Task: estimate the r²SCAN result for the TiMo8(1 0 0) surface (I4/mmm) (9.4-Å-thick slab).
Answer: mean distance to the nearest neighbour 2.610 Å, distance between the film's outermost nuclei 7.872 Å and shortest distance between two atoms 2.486 Å

Task: estimate the r²SCAN result for a (11-20) film of Hf4InC2Sb (about 8 Å thick (on the ordered crystal's own axes)).
Answer: work function 3.68 eV

Task: estimate the GGA-PBEsol result for a cadmium-on-gallium substitution (next to 12 Fe and 2 Ga) in Fe13Ga3 (Amm2) (1 in every 6 substituted).
Answer: substitution energy 1.93 eV

Q: What does r²SCAN give for the ordered Si0.5Ge0.5(1 0 0) surface (Pmma) (H-terminated 7.8 Å slab)?
A: The calculated smallest direct gap is 1.324 eV.